Crystal & Space group & Functional & Result \\
\hline
Ca2AgIn8 & P4/mmm & DFT (r2SCAN) & interband ε_2 at 3 eV 6.8; interband ε_2 at 5 eV 3.9 \\
ZrSiP2 & Pm & DFT (r2SCAN) & interband ε_2 at 3 eV 20; interband ε_2 at 5 eV 17 \\
Mg2Au9 & C2/m & DFT (r2SCAN) & interband ε_2 at 0.5 eV 108; interband ε_2 at 0.75 eV 74; interband ε_2 at 1 eV 39; interband ε_2 at 1.25 eV 23; interband ε_2 at 1.5 eV 13; interband ε_2 at 2 eV 6.4 \\
BiZr2O2 & I4/mmm & DFT (r2SCAN) & interband ε_2 at 0.5 eV 3.8; interband ε_2 at 0.75 eV 9.1; interband ε_2 at 1 eV 13; interband ε_2 at 1.25 eV 14; interband ε_2 at 1.5 eV 14; interband ε_2 at 2 eV 8.5 \\
ScZr9In2 & P4/mmm & DFT (r2SCAN) & interband ε_2 at 3 eV 14; interband ε_2 at 5 eV 7.2 \\
CaMgPtGa & Cmc21 & DFT (r2SCAN) & interband ε_2 at 3 eV 11; interband ε_2 at 5 eV 4.1 \\
Ba3Zn2In4 & C2/m & DFT (r2SCAN) & interband ε_2 at 0.5 eV 23; interband ε_2 at 0.75 eV 26; interband ε_2 at 1 eV 45; interband ε_2 at 1.25 eV 41; interband ε_2 at 1.5 eV 29; interband ε_2 at 2 eV 20 \\
Zr12TaIn3 & P4/mmm & DFT (r2SCAN) & interband ε_2 at 0.5 eV 92; interband ε_2 at 0.75 eV 70; interband ε_2 at 1 eV 48; interband ε_2 at 1.25 eV 42; interband ε_2 at 1.5 eV 29; interband ε_2 at 2 eV 22 \\
Ca3Rh8In & R3m & DFT (r2SCAN) & interband ε_2 at 3 eV 10; interband ε_2 at 5 eV 6.1 \\
Ba2Pd4Ga3Ge & P-4m2 & DFT (r2SCAN) & interband ε_2 at 3 eV 5.6; interband ε_2 at 5 eV 6.1 \\
Bi2Cu2InO4Te2 & I4/mmm & r²SCAN+rVV10 & interband ε_2 at 0.5 eV 3.4; interband ε_2 at 0.75 eV 3.2; interband ε_2 at 1 eV 4.2; interband ε_2 at 1.25 eV 4.9; interband ε_2 at 1.5 eV 2.6; interband ε_2 at 2 eV 2.2 \\
Mg2RhIn3 & Pmma & DFT (r2SCAN) & interband ε_2 at 3 eV 17; interband ε_2 at 5 eV 4.7 \\
Sr2Pd4CuGa3 & P-4m2 & DFT (r2SCAN) & interband ε_2 at 0.5 eV 88; interband ε_2 at 0.75 eV 46; interband ε_2 at 1 eV 36; interband ε_2 at 1.25 eV 22; interband ε_2 at 1.5 eV 17; interband ε_2 at 2 eV 9.9 \\
CaMgZn & P21/c & DFT (r2SCAN) & interband ε_2 at 0.5 eV 112; interband ε_2 at 0.75 eV 66; interband ε_2 at 1 eV 39; interband ε_2 at 1.25 eV 27; interband ε_2 at 1.5 eV 20; interband ε_2 at 2 eV 9.0 \\
La2Ni2Ge3 & Cmcm & DFT (r2SCAN) & interband ε_2 at 0.5 eV 40; interband ε_2 at 0.75 eV 33; interband ε_2 at 1 eV 30; interband ε_2 at 1.25 eV 21; interband ε_2 at 1.5 eV 20; interband ε_2 at 2 eV 20 \\
Ca2Pd2P & C2/c & DFT (r2SCAN) & interband ε_2 at 3 eV 9.8; interband ε_2 at 5 eV 7.2 \\